Simulation summary

* NaBaBe3As3 in P4/nmm: r2SCAN+rVV10 net magnetic moment 0.00 μB/atom
* Nb6LiO12 in P1: r²SCAN (remark: the magnetic order is undecided) net magnetic moment 0.01 μB/atom